Simulation summary

[phonons alone in r2SCAN, at 300 K] osbornite (titanium(III) nitride): conduction-electron mean free path at room temperature calculated with r2SCAN plus any correction for spin-orbit interaction = 3.8 nm, electron-phonon resistivity ρe-ph at room temperature = 16.48 micro-ohm cm [observed: resistivity 25 μΩ cm (face-centred cubic, 298 K)]
[r2SCAN] Y4InSe3 (#166): computed band gap = 0.00 eV
[r2SCAN] rhombohedral K2Sn2O3: G-modulus = 24 GPa, Young's modulus of elasticity = 59 GPa
[Boltzmann equation in r2SCAN+rVV10] CdZn2Se3 (#9): proportion of κL due to wave-like phonon tunnelling at room temperature (Boltzmann equation, r2SCAN) = 2.71 %, ratio of largest to smallest principal lattice thermal conductivity at room temperature from the phonon Boltzmann equation at the r²SCAN level = 1.14, lowest directional κL at room temperature (r2SCAN, phonon BTE) = 5.48 W/m-K, r2SCAN BTE mode-averaged phonon linewidth normalized by frequency at room temperature = 1.65 %, average κ_lat (r2SCAN+vdW, 300 K) = 5.82 W/m-K
[r2SCAN] Cu2MgGeSeS3(0 1 0) slab (#8): surface formation energy = 0.69 J/m^2
[the Boltzmann equation for a metal (r2SCAN, scaled by Ziman's formula, with PBEsol's spin-orbit correction)] PtAlGe (F-43m): phonon-limited resistivity at 77 K from the Ziman formula (r2SCAN, including any spin-orbit correction) = 2.30 micro-ohm cm
[r2SCAN] Pr3GaSe2 (#12), temperature: 300 (remark: without scattering by electrons; metallic, and in good metals electrons carry most of the heat; the lattice part leaves out scattering by electrons, so may be too high): r2SCAN Boltzmann-transport lattice thermal conductivity κl along the best-conducting direction at room temperature = 10.92 W/m-K, isotopically pure average lattice thermal conductivity at room temperature (r2SCAN, BTE) = 10.06 W/m-K, BTE-calculated LTC along the a axis at room temperature using r2SCAN = 10.75 W/m-K, κph(300 K) parallel to b from the Peierls–Boltzmann equation at the r²SCAN level = 9.05 W/m-K, c-axis κ_lat at room temperature from first-principles Boltzmann transport (r²SCAN) = 10.44 W/m-K
[r2SCAN+rVV10] HoNi2Ge2 (#139) (remark: 4f levels left out): computed band gap = 0.00 eV